CaYMnZrO6 (Cc), (22-3) surface
functional: r2SCAN
remark: may be polar
surface energy: 1.3 J m⁻²

antifluorite dirubidium oxide (Fm$\bar{3}$m, cubic), (111) facet
functional: r2SCAN
surface energy: 0.2 J m⁻²

Co$_{9}$B (Cmcm, orthorhombic), (001) facet
functional: r2SCAN
surface energy: 2.6 J m⁻²

Y2Cr2C3 (C2/m), (31-1) surface
functional: r2SCAN
surface energy: 1.4 J m⁻²

MnFe (Pnma, orthorhombic), (112) facet, non-spin-polarized
functional: PBEsol
surface energy: 3.7 J m⁻²

Fe6Al9Ge (P4mm), (001) surface
functional: r2SCAN
surface energy: 1.3 J m⁻²

Bi$_{4}$Fe$_{2}$O$_{9}$ (C2, monoclinic), (100) facet
functional: r2SCAN+rVV10
surface energy: 0.9 J m⁻²

WRe$_{3}$ (P4$_{2}$/mmc, tetragonal), (100) facet
functional: r2SCAN
surface energy: 3.2 J m⁻²

Th3Fe14Be (P-62m), (11-20) surface
functional: r2SCAN
surface energy: 1.9 J m⁻²

Th2HfO6 (P2/c), (111) surface
functional: r2SCAN
surface energy: 1.2 J m⁻²

Hf3Zn2 (I4/mmm), (001) surface
functional: r2SCAN
surface energy: 1.7 J m⁻²

Cs$_{4}$K$_{4}$CrO$_{5}$(N$_{3}$)$_{3}$F (P1, triclinic), (100) facet, non-spin-polarized
functional: r2SCAN+rVV10
remark: perhaps lowered by a distortion
surface energy: 0.3 J m⁻²